Calculated properties

With LDA, we obtain for LaCe2Fe3Ge9 (Fmm2) a cell volume per atom of 17 Å³/atom.
Calculations on the point defect Se(S) (site 2 of 2) in orthorhombic CdHgS2 (Pna21, orthorhombic) (1 in 16) with r2SCAN+SOC (remark: doubtful: it includes the strain energy of another functional's geometry) yield a substitution energy of 0.1 eV.
With r2SCAN+rVV10, we obtain for a sheet of Pb5S2I6 (C2/m) (3 layers) an avg. NN distance r_NN of 2.995 Å, a height difference Δz between the highest and lowest atoms of 20.14 Å and an average spacing between adjacent layers of 6.756 Å.
Calculations on the (11-20) surface of trigonal Al2Ga3Y (P-3m1, trigonal) (6.8 Å film) with r2SCAN+SOC yield a vacuum work function of 3.9 eV.
Calculations on orthorhombic CoFe3Mn (Cmmm, orthorhombic) with r2SCAN (remark: doubtful) yield a cell volume per atom of 12 Å³/atom.
With r2SCAN, we obtain for orthorhombic CrTi5 (Cmmm, orthorhombic) a formation enthalpy of 0.1 eV atom⁻¹.
Calculations on the point defect Ba(i)^{0} in trigonal BaMnO6W (P312, trigonal) (27-atom cell, from the pure elements) with MS-B86bl (remark: doubtful: it includes the strain energy of another functional's geometry) yield a formation enthalpy of -0.7 eV.
With PBEsol, we obtain for the point defect Pt(Rh) in tetragonal Ir4Nb5Rh (P4/mmm, tetragonal) (1 in 4) a substitution energy of -0.6 eV.
With PET-OMAD-S (machine-learned potential), we obtain for the (11-20) surface of rhombohedral C4NbTa2W (R3m, rhombohedral) (7.8 Å film) a surface formation energy of 3.1 J m⁻².
Calculations on the point defect V(F)^{0} (site 2 of 3) in triclinic F6GaPd (P-1, triclinic) (32-atom cell, from the pure elements) with r2SCAN+D3(BJ) yield a formation enthalpy of 2.6 eV.
With PBEsol, we obtain for the (010) surface of monoclinic CdSSeZn (Pm, monoclinic) (14.1 Å film) a surface formation energy of 0.3 J m⁻².
Calculations on the point defect V(Pt)^{0} (next to 4 Si, 3 Ti and 1 Zr) in rhombohedral Pt2Si2TiZr (R3m, rhombohedral) (24-atom cell, from the pure elements) with PBEsol yield a formation enthalpy of 3.5 eV.
Calculations on the point defect V(Cl)^{0} (4-fold site) in orthorhombic Cl5CsPb2 (Immm, orthorhombic) (32-atom cell, from the pure elements) with PBEsol+D3 (remark: doubtful: it includes the strain energy of another functional's geometry) yield a formation enthalpy of 3.8 eV.
Calculations on monoclinic AgLaSrTe3 (P21/m, monoclinic) with WC yield an electron effective mass m* of 0.42 m0.
Calculations on vesignieite (BaCu3H2O10V2) (C2/m, monoclinic) with r2SCAN0 (remark: not the ground state; doubtful) yield a computed largest gap near E_F of 4.478 eV.
Calculations on the point defect V(Zn)^{0} (site 1 of 3) in tetragonal Ba2PdPt3Zn4 (P-4m2, tetragonal) (30-atom cell, from the pure elements) with r2SCAN yield a formation enthalpy of 1.3 eV.